Calculated properties

formula	space group	case	method	remark	result
orthorhombic La4NiPt5Mn2Si8	#42	-	N12	-	mean density of states in a window of roughly ±0.4 eV centred on E_F 0.579 states/eV per atom; electron spin polarization in an energy window around E_F -1.42 %; maximum site-projected spin moment 2.761 μ_B
cubic Fe2NiGa	#216	-	r²SCAN	-	mean density of states in a window of roughly ±0.4 eV centred on E_F 0.515 states/eV per atom; electron spin polarization in an energy window around E_F -29.19 %; maximum site-projected spin moment 2.803 μ_B
monoclinic La2AgGa10	#12	-	r2SCAN+D3(BJ)-ATM	-	mean density of states in a window of roughly ±0.4 eV centred on E_F 0.283 states/eV per atom
hexagonal BaMgAu	#187	-	r2SCAN+D4	-	mean density of states in a window of roughly ±0.4 eV centred on E_F 0.728 states/eV per atom
orthorhombic Y2Pt3NiGe4	#21	Ga replacing Ge (site 2 of 3), 1 in 12	HSE06	-	mean density of states in a window of roughly ±0.4 eV centred on E_F 0.377 states/eV per atom
6R-TaSe2	R3m	Si substituting for Se (site 3 of 4), 1 in 16	HISS	-	mean density of states in a window of roughly ±0.4 eV centred on E_F 0.374 states/eV per atom
cubic Ta12SnAu3	#202	-	PBEsol	-	mean density of states in a window of roughly ±0.4 eV centred on E_F 0.952 states/eV per atom; shear modulus (VRH average) 89.64 GPa; VRH Young's modulus 235.2 GPa; highest Γ-point phonon frequency of the simulation cell 234.5 1/cm; formation energy referenced to the Pm-3n phases of Ta3Sn and Ta3Au 4.206 meV/atom; polycrystalline Poisson's ratio ν (Hill average) 0.312
Ti5Ta3C4	R3m	neutral C vacancy (next to 2 Ta and 4 Ti), 24-atom cell	r²SCAN	-	mean density of states in a window of roughly ±0.4 eV centred on E_F 0.641 states/eV per atom
hexagonal CaAl2Si2	#194	neutral interstitial Al, 30-atom cell	MS0	-	mean density of states in a window of roughly ±0.4 eV centred on E_F 0.177 states/eV per atom
ZrTa2AlC2	P63/mmc	neutral Zr-on-Al antisite, 48-atom cell	HSE03	doubtful: the average over energy may be far from the value at the Fermi level itself, and can even change the other way	mean density of states in a window of roughly ±0.4 eV centred on E_F 0.273 states/eV per atom
triclinic Hf2Ta2C3	#2	neutral interstitial C, 35-atom cell	HSE12s	-	mean density of states in a window of roughly ±0.4 eV centred on E_F 0.224 states/eV per atom
trigonal Zr2TaNbTe8	#164	neutral missing Te atom (site 3 of 4), 36-atom cell	optB88-vdW	-	mean density of states in a window of roughly ±0.4 eV centred on E_F 0.583 states/eV per atom
tetragonal CaLaBi6	#123	-	PBEsol	doubtful	mean density of states in a window of roughly ±0.4 eV centred on E_F 0.592 states/eV per atom
TiPd9Te2	P4/mmm	-	HSE06	-	mean density of states in a window of roughly ±0.4 eV centred on E_F 0.472 states/eV per atom
tetragonal Ba2Au4ZnGe3	#115	Sb replacing Ge (4-fold site), 6.67% Sb	optB88-vdW	-	mean density of states in a window of roughly ±0.4 eV centred on E_F 0.441 states/eV per atom
tetragonal Ba2SrMg	#123	Pb replacing Mg, 1 in 8	r2SCAN+SOC	-	mean density of states in a window of roughly ±0.4 eV centred on E_F 1.158 states/eV per atom
cubic Sc3SnO	#221	neutral missing Sc atom, 35-atom cell	HSEsol	-	mean density of states in a window of roughly ±0.4 eV centred on E_F 0.718 states/eV per atom
InSnSb	R3m	Tl substituting for In (site 1 of 2), 1 in 8	rev-vdW-DF2	-	mean density of states in a window of roughly ±0.4 eV centred on E_F 0.415 states/eV per atom
Y4BiTe3	I4/mmm	neutral Bi-on-Te antisite (site 1 of 2), 40-atom cell	r2SCAN+SOC	doubtful: the average over energy may be far from the value at the Fermi level itself, and can even change the other way	mean density of states in a window of roughly ±0.4 eV centred on E_F 0.488 states/eV per atom
beta1-Ni3Si	-	Rh replacing Si, 1 in 8	HSE06	-	mean density of states in a window of roughly ±0.4 eV centred on E_F 0.537 states/eV per atom
orthorhombic Sn4Ge3Si3	#44	-	LDA	-	mean density of states in a window of roughly ±0.4 eV centred on E_F 0.073 states/eV per atom; shear modulus (VRH average) 40.87 GPa; VRH Young's modulus 101.2 GPa; polycrystalline Poisson's ratio ν (Hill average) 0.237; empirical Vickers hardness estimate 6.172 GPa
tetragonal BaSr2Zn	#99	neutral Ba antisite on the Sr site (12-fold site), 32-atom cell	r²SCAN	-	mean density of states in a window of roughly ±0.4 eV centred on E_F 1.013 states/eV per atom
tetragonal TaNi6Ga	#123	Nb replacing Ta, 1 in 4	HSE06	doubtful: the average over energy may be far from the value at the Fermi level itself, and can even change the other way	mean density of states in a window of roughly ±0.4 eV centred on E_F 0.165 states/eV per atom
cubic FrCrN2	#227	Ta replacing Cr, 1 in 8	r2SCAN+rVV10	-	mean density of states in a window of roughly ±0.4 eV centred on E_F 0.401 states/eV per atom
Au5Cu4Ga2	C2/m	-	HSE06	-	mean density of states in a window of roughly ±0.4 eV centred on E_F 0.230 states/eV per atom
tetragonal Sc2PdCu2	#127	Nb replacing Sc, 1 in 12	PBEsol	-	mean density of states in a window of roughly ±0.4 eV centred on E_F 0.775 states/eV per atom
tetragonal Zr4WZn3	#123	-	r²SCAN	-	mean density of states in a window of roughly ±0.4 eV centred on E_F 0.675 states/eV per atom
orthorhombic MnFeGa12	#38	Si replacing Ga (next to 1 Fe and 10 Ga), 1 in 24	HSE06	doubtful: the cells may differ in a second way, such as a distortion that only some of them made, so their differences needn't come from the stated change	mean density of states in a window of roughly ±0.4 eV centred on E_F 0.233 states/eV per atom
Ta4WC2N3	P3m1	neutral C interstitial, 40-atom cell	PBEsol	doubtful: the average over energy may be far from the value at the Fermi level itself, and can even change the other way	mean density of states in a window of roughly ±0.4 eV centred on E_F 0.247 states/eV per atom
tetragonal EuBi2O4Br	#123	Ca replacing Eu, 1 in 4	r²SCAN	-	mean density of states in a window of roughly ±0.4 eV centred on E_F 0.323 states/eV per atom; electron spin polarization in an energy window around E_F 69.81 %; net spin magnetisation per cell 17.02 μ_B; maximum site-projected spin moment 6.005 μ_B
hexagonal TiVInC	#186	neutral interstitial Ti, 32-atom cell	LDA	-	mean density of states in a window of roughly ±0.4 eV centred on E_F 0.588 states/eV per atom
tetragonal Ba4ZnIn2	#139	Pb replacing In, 1 in 8	HSE06	-	mean density of states in a window of roughly ±0.4 eV centred on E_F 0.770 states/eV per atom